When the reaction 1/2 [Cu(Me-amd)]2(g) + 1/8 O2(g) → Cu(s) + 3/4 HMe-amd(g) + 1/4 CH3NC(CH3)NCO(g) (HMe-amd: N,N'-dimethylacetamidine, Me-amd: N,N'-dimethylacetamidinate) is calculated with ωB97M(2) with measured sublimation enthalpies (remark: the same calculation in ωB97M-V missed its lab check), the reaction enthalpy ΔH at T = 298 K is -0.44 eV.
When the reaction GaMe3 → GaMe2* + Me* (dissociative adsorption) on pristine α-quartz SiO$_2$(0001) reconstructed to close the surface with siloxane bridges (1.44 nm² cell) is calculated with transition-state theory on rev-vdW-DF2//r²SCAN+rVV10 (remark: r2SCAN+rVV10 missed its lab check on barriers; may be largely strain), the base-10 logarithm of the forward reaction rate (s⁻¹ per vacant site) for the gaseous reactant at 1 Torr and 100 °C is -35.4, the base-10 logarithm of the forward reaction rate (s⁻¹ per vacant site) for the gaseous reactant at 1 Torr and 200 °C is -28.3, the base-10 logarithm of the forward reaction rate (s⁻¹ per vacant site) for the gaseous reactant at 1 Torr and 300 °C is -23.6, the base-10 logarithm of the forward reaction rate (s⁻¹ per vacant site) for the gaseous reactant at 1 Torr and 400 °C is -20.3, the log10 of the first-order rate constant in s⁻¹ for barrier crossing from the adsorbed state at 100 °C is -27.9 and the log10 of the first-order rate constant in s⁻¹ for barrier crossing from the adsorbed state at 200 °C is -19.7.
We ran GGA-PBEsol on Ru transport along the Σ5 (001) twist grain boundary in fcc Ir (remark: the same calculation in r2SCAN missed its lab check) and found that its energy barrier for migration along [310] of the pair formed by Ru on an Ir site and an Ir vacancy is 1.58 eV, its energy barrier for migration along [$\bar{1}$30] of the pair formed by Ru on an Ir site and an Ir vacancy is 1.61 eV, its E$_m$^[310] (Ru interstitial/interstitialcy) is 1.08 eV and its E$_m$^[$\bar{1}$30] (Ru interstitial/interstitialcy) is 1.08 eV.
We ran r²SCAN on a Mg substitutional on In ($\mathrm{Mg_{In}}$) in bixbyite In$_2$O$_3$ (on the In site with 6 O neighbours at a mean 2.19 Å, net spin 1 μB at charge 0 and 0 μB at charge -1, in a metastable form at charge -1) (remark: the same atoms are lower as another defect; such values missed their lab check) and found that its effective harmonic phonon energy of the q = 0 potential energy curve in the 0/-1 configuration coordinate diagram is 23 meV, its lattice relaxation energy in charge state -1, starting from the relaxed structure of charge state 0 is 0.88 eV, its Huang–Rhys factor S for relaxation in charge state -1 from the geometry of charge state 0 is 20 and its effective harmonic phonon energy of the q = -1 potential energy curve in the 0/-1 configuration coordinate diagram is 39 meV.
We ran TASK on r²SCAN geometries on GaSb:Zn (F-43m, N_Zn = 2.7×10²⁰ cm⁻³, 1.56% of Ga sites) (periodic array of neutral dopants, at the undoped r2SCAN+rVV10 lattice, no spin-orbit coupling) (remark: the same calculation in HSE06 missed its lab check) and found that its optical band gap widening is 0.301 eV, its optical effective mass of the valence-band holes is 0.295 m_e and its plasma energy E$_p$ without background dielectric screening is 1.13 eV.
When Ga on Al's site next to interstitial O in α-Al2O3 (R-3c) (in its lowest form at each charge) is calculated with r²SCAN (remark: not checked against measurements), the lowest eigenvalue of the elastic dipole tensor in charge state -2, with the Fermi level at the VBM (positive for lattice expansion) is 5.9 eV, the intermediate principal double-force moment of the defect (elastic dipole, positive = expansive), charge -2, Fermi level at the top of the valence band is 30.3 eV and the largest eigenvalue of the defect force-dipole tensor at charge -2, with the Fermi level at the valence band edge (positive when the defect expands the lattice) is 32.4 eV.
When anatase TiO2 with 1 Zn for Ti and 2 Sb for Ti in 16 formula units (lowest arrangement found, stress-free, space group C2, the ideal anatase cell's axes a ≤ b, single domain at 0 K and fixed strain) is calculated with LDA (remark: the same calculation in r2SCAN+rVV10 missed its lab check), the b-axis large-signal dielectric constant κ for a ±1 MV/cm field swing is 40.8, the change in b-axis polarization from 0 to 1 MV/cm, for the stiffer sign of the field is 3.52 μC/cm², the volumetric capacitive energy density at 1 MV cm⁻¹ along b, for the field sign giving the smaller induced polarization is 1.75 J/cm³, the change in polarization on applying 1 MV/cm along the softer of the ±b directions is 3.54 μC/cm² and the b-axis energy storage density (ESD) at 1 MV/cm in the softer sense is 1.77 J/cm³.
We ran r²SCAN on the antipolar Pbca phase of ZrO$_2$ with Ba substituted on 6.25% of the cation sites and 3.12% of the O sites vacant for charge compensation (clamped to the polar phase's (111) plane at -2% biaxial strain, in its own lowest orientation, one quasi-random Zr30Ba2O62 cell) (remark: not checked against measurements) and found that its relative energy with respect to the ferroelectric Pca2_1 film is -30.9 meV per formula unit.
We ran r²SCAN on the Zr-vacancy pair ($\mathrm{Zr_{Y}}$–$\mathrm{V_{O}}$) in cubic Y$_2$O$_3$ (charge +1, on the Y site with 6 O at 2.25 to 2.33 Å, atom: Zr with 5 O at 2.08 to 2.22 Å, part of the defect) and found that its net Bader charge on Zr in the ground state is 1.70 e.
We ran r²SCAN on InSb (F-43m) with Sn on 6.25% of the In sites (9.0×10²⁰ cm⁻³) (periodic array of neutral dopants, at the undoped r2SCAN+rVV10 lattice) (remark: not checked against measurements; rough, as the carriers share unlike valleys) and found that its direction-averaged linear strain of the lattice at zero stress is 0.317 %, its linear lattice dilation per unit dopant density is 3.51 Å3 and its theoretical energy gap change attributable purely to doping-induced lattice strain is -0.058 eV.
When one N2 molecule in glassy Zr$_2$Al$_2$O$_7$ (at one cell's lowest site, centred 1.86 Å from the nearest atom of the undisturbed glass, closest contact N to O 2.28 Å) is calculated with PBE0-D3(BJ) on r²SCAN+rVV10 geometries (remark: not checked against measurements; a learned potential made the glass; for the intact gas, which may also react with the glass), the gas insertion energy E$_{ins}$ (w.r.t. the free gas, negative for binding) is 2.79 eV.
When WO$_2$Cl$_2$* + Si(CH$_3$)$_3$* → WO$_2$Cl* + SiCl(CH$_3$)$_3$* on W(110) is calculated with harmonic transition-state theory on RPBE//rev-vdW-DF2 (remark: a pose with a barely broken bond is lower; an earlier saddle may be higher), the log10(k$_f$/s⁻¹) at 200 °C, per site at unit coverages is -1.3, the log10(k$_f$/s⁻¹) at 300 °C, per site at unit coverages is 1.5 and the log10(k$_f$/s⁻¹) at 400 °C, per site at unit coverages is 3.4.
When an O atom (neighbours Ga at 1.91 Å (which has 4 O), Zn at 2.03 Å (4 O), In at 2.11 Å (4 O), In at 2.22 Å (5 O); 2.43 Å from the defect) at an O vacancy (charge +2; the missing O was bonded to 2 In, 1 Ga and 1 Zn; nearest metals In at 2.0 Å, Zn at 2.3 Å, Ga at 2.3 Å, In at 2.7 Å and In at 3.4 Å) in amorphous phase of In-Ga-Zn-O with 4:2:3 cation stoichiometry (1 eV broadening, energy scale calibrated to ZnO's measured peak) is calculated with r²SCAN with half a core hole (remark: such values missed their lab check; a learned potential made the glass; the structure isn't a minimum in HSE06), the oxygen K-edge XAS onset (0.25 Mb cross-section threshold) is 532.01 eV, the O K-edge XAS centroid (528–548 eV) is 538.86 eV, the energy position of peak 1 of 2 in the O K-edge X-ray absorption near-edge structure is 537.4 eV and the E$_{peak}$ (O K-edge XAS, 2nd of 2 peaks) is 542.4 eV.
We ran transition-state theory on r²SCAN+rVV10 on a single In adatom on bare CoSi2(111), ending in a Si-Co-Si trilayer (remark: this method missed its lab check on barriers) and found that its per-path rate constant for hopping in the lowest-barrier direction at 25 °C is 110000 s⁻¹, its per-path rate constant for hopping in the lowest-barrier direction at 100 °C is 3.4e+06 s⁻¹, its per-path rate constant for hopping in the lowest-barrier direction at 250 °C is 1.7e+08 s⁻¹ and its per-path rate constant for hopping in the lowest-barrier direction at 400 °C is 1.5e+09 s⁻¹.
We ran r²SCAN on the Zr vacancy at the coherent twin boundary through the cations on (111) in ZrN (Fm-3m) (remark: not checked against measurements; the reference site may not be converged) and found that its E$_{seg}$ at the site nearest the fault plane, negative for binding is 1.006 eV and its ΔE$_{seg}$ (most favorable site near the fault, negative = segregation favored) is 0.249 eV.
We ran r²SCAN + T-matrix and Boltzmann transport on a Ni substitutional on In ($\mathrm{Ni_{In}}$) in InAs (neutral, 3 unpaired electrons, 1e20 defects/cm³) (remark: this method missed its lab check; leaves out scattering by the defect's spin or reorientation; the change in the bonds probably reaches beyond the atoms calculated; the host's gap nearly or wholly closes in this functional) and found that its average phonon-defect relaxation rate 1/τ at 0.5 THz, force-constant change only is 0.091 ns⁻¹, its average phonon-defect relaxation rate 1/τ at 1 THz, force-constant change only is 2.1 ns⁻¹, its average phonon-defect relaxation rate 1/τ at 1.5 THz, force-constant change only is 23 ns⁻¹ and its average phonon-defect relaxation rate 1/τ at 2 THz, force-constant change only is 39 ns⁻¹.
When a C atom (bonded to 3 H and Al; C-Al 1.95 Å) of intact adsorbed AlMe2Cl on clean GaAs(110) slab (coverage 0.74 per nm²) is calculated with r²SCAN+rVV10, the d(C–H) is 1.09 Å and the vertical position with respect to the top non-H surface atom prior to adsorption is 3.4 Å.
We ran binary-encounter-Bethe (BEB) theory on Hartree-Fock orbitals with an ωB97M-V threshold on gaseous CoCp(thf) (name: (cyclopentadienyl)(tetrahydrofuran)cobalt) (remark: not checked against measurements) and found that its electron-impact TICS at 50 eV is 23.8 Å², its electron-impact TICS at 70 eV is 25.8 Å², its electron-impact TICS at 100 eV is 25.7 Å², its electron-impact TICS at 200 eV is 21.4 Å², its electron-impact TICS at 500 eV is 13.1 Å² and its electron-impact TICS at 1000 eV is 8.14 Å².
We ran HSE06 on r²SCAN geometries on a Ga atom (bonded to 5 O; 3.90 Å from the defect) at interstitial H (charge -1; as a hydroxyl; nearest metals Ga at 2.2 Å, Ga at 2.4 Å, In at 2.7 Å, In at 3.0 Å and Ga at 3.2 Å) in non-crystalline In-Ga oxide of metal composition In:Ga = 1:5 (remark: such values missed their lab check; a learned potential made the glass; metals trap two of the electrons, and in HSE06 such forms are almost never as stable as charge +1; includes a lasting rearrangement of the glass) and found that its nuclear quadrupole coupling constant C_Q of ⁷¹Ga is -29.9 MHz.
When N$_2$H$_4$(ads) on NH-precovered Mo(321) with a NH areal density of 12.6 × 10^14 cm⁻² (1.11 nm² cell) is calculated with RPBE//rev-vdW-DF2 (remark: the same calculation in rev-vdW-DF2 missed its lab check on clean surfaces), the ΔE$_{ads}$ (negative for stable adsorption) is -0.25 eV and the change in E$_{ads}$ with respect to the pristine surface (positive = less strongly bound) is 0.88 eV.
When Ag_i in amorphous ZrB$_2$ (relaxed from the largest voids, mean over sites) is calculated with r²SCAN (remark: this method missed its lab check; a learned potential made the glass; single hops understate the barrier to diffusion), the lowest barrier for a single hop is 2.77 eV and the E$_{sol}$ at the saddle point of the easiest hop, referenced to bulk Ag is 4.04 eV.
We ran r²SCAN on Al substituting for Ge at an undissociated screw dislocation in Ge (Fd$\bar{3}$m, no. 227) (Burgers vector 1/2⟨110⟩, line along ⟨110⟩, core structure: glide set, reconstructed with a double period, one defect per 16.1 Å of line) and found that its nearest-neighbour distance of Al in the bulk, charge state -1 is 2.45 Å and its net charge on the aluminum atom from Löwdin population analysis, for the bulk defect with total charge -1 is 0.14 e.
We ran HSE on interstitial H near the interface of SiO$_2$ on the polar faces of GaN (1.8 Å into the amorphous SiO2 from interface 1, the Ga face, (0001), of GaN against SiO2, bonded to 1 O at charge +1, bonded to 1 Si at charge -1) (remark: one site in one model; a metastable level; includes a wider rearrangement of the stack; the H stays a proton, with its electrons on the stack's own atoms; this method missed its lab check) and found that its ε(0/-1) − E$_{VBM}$, GaN is 1.66 eV, its conduction band minimum of GaN minus the (0/-1) charge transition level is 1.55 eV, its (0/-1) charge transition level above the VBM of amorphous SiO$_2$ is 2.70 eV and its trap level (0/-1) below E$_C$ of a-SiO$_2$ is 4.77 eV.
When the reaction H2* → 2 H* on Si-terminated NiSi2(111) precovered with 7.8 H per nm² (1.15 nm² cell) is calculated with rev-vdW-DF2 (remark: not checked against measurements), the surface reaction energy ΔE, each adsorbate in its own cell is 0.22 eV.